Computed values

## substitutional Cu (Ni site) at the (110) twin boundary of NiSi in the MnP structure, areal solute density 1.47 atoms/nm²
r2SCAN results
remark: not checked against measurements
segregation energy at the most favorable site relative to the corresponding bulk NiSi site, negative if segregating: -0.27 eV